Calculated properties

When La on Hf's site next to Sn on Hf's site in monoclinic HfO2 (P21/c) (charge -1) is calculated with r²SCAN (remark: such values missed their lab check), the initial-state O 1s binding-energy shift from the perfect crystal (one atom 3.2 Å from the defect's centre, the lower in value of 2 sorts there) is -0.59 eV, the initial-state O 1s binding-energy shift from the perfect crystal (one atom 3.2 Å from the defect's centre, the higher in value of 2 sorts there) is -0.52 eV, the initial-state O 1s binding-energy shift from the perfect crystal (one atom 3.3 Å from the defect's centre) is -0.87 eV, the initial-state O 1s binding-energy shift from the perfect crystal (one atom 3.5 Å from the defect's centre) is 0.15 eV, the initial-state O 1s binding-energy shift from the perfect crystal (one atom 3.9 Å from the defect's centre) is 0.18 eV and the initial-state O 1s binding-energy shift from the perfect crystal (one atom 4.0 Å from the defect's centre) is -0.42 eV.
When the etch step (*O)3Si(CH3) + HCl(g) → (*O)2SiCl(CH3) + *OH (HCl breaking the Si-O back bond) on Si-CH3-terminated α-cristobalite SiO2(101) at 4.9 groups nm⁻² (supercell cross-section 1.63 nm²) is calculated with transition-state theory on HSE06-D3(BJ)//r2SCAN+rVV10 (remark: r2SCAN+rVV10 missed its lab check on barriers), the log10 of the rate of crossing the barrier in s⁻¹ (from the gas at 1 Torr, per free site, 25 °C) is -21.5, the log10 of the rate of crossing the barrier in s⁻¹ (from the gas at 1 Torr, per free site, 250 °C) is -11.3, the log10 of the rate of crossing the barrier in s⁻¹ (from the gas at 1 Torr, per free site, 600 °C) is -5.8, the log10 of the rate constant of crossing the barrier in s⁻¹ (from the adsorbed state, 25 °C) is -16.9, the log10 of the rate constant of crossing the barrier in s⁻¹ (from the adsorbed state, 250 °C) is -4.6 and the log10 of the rate constant of crossing the barrier in s⁻¹ (from the adsorbed state, 600 °C) is 1.9.